Simulation summary

We ran DFT (PBEsol) on HgZnSeTe in P3m1 and found that its volume is 28.3 Å^3/atom.
We ran PBE+D3(BJ) on NiClI in R3m and found that its net magnetization is 0.67 μB/atom.
When a sheet of BiSbTe₃ in R-3m (2 ML) is calculated with DFT-LDA, the electron affinity χ is 4.64 eV.
We ran optB88-vdW on the (010) TiNb₂CN₂ surface in Imm2 (slab thickness = 8.7 Å) (remark: doubtful: it includes the strain energy of another functional's geometry) and found that its surface energy γ is 1.68 J/m².
We ran DFT-LDA on a neutral molybdenum-on-sulfur antisite defect (Mo_S) (site 2 of 4) in TiMo₃S₈ in P-6m2 (36-site supercell) and found that its mean density of states in a window of roughly ±0.4 eV centred on EF is 0.198 states/eV per atom.
When Sr₂ScVO₆ in I4/m is calculated with DFT (PBEsol), the lattice constant a is 5.525 Å, the c is 7.908 Å, the density is 5.051 g cm⁻³, the average distance from each atom to its closest neighbor is 2.040 Å and the average distance from Sr to its 12 nearest neighbors is 2.780 Å.
When an aluminum dopant on a silicon site (Al_Si) (site 4 of 4) in SnSi₄C₅ in R3m (1 of 16 replaced) is calculated with optB88-vdW (remark: doubtful: it includes the strain energy of another functional's geometry), the energy of substitution is 0.47 eV.
When Al2InGa3Sb6 in P31m is calculated with DFT (PBEsol), the lattice constant a is 7.560 Å, the c is 7.197 Å, the density is 5.167 g cm⁻³, the average distance from each atom to its closest neighbor is 2.664 Å and the minimum distance between any two atoms is 2.642 Å.